{"compound": "RuAl", "space_group": "Pm-3m", "system": "slip by [001] on (110), under 2% compressive biaxial strain in the plane", "method": "RPBE on r²SCAN geometries", "remark": "not checked against measurements", "unstable stacking fault energy (relaxed only along the normal) [mJ/m²]": 974}